With GGA-PBEsol, we obtain for the (100) surface of Hf2Mo2CN [Cmmm] (3.5 Å film) a surface formation energy of 2.38 J m⁻².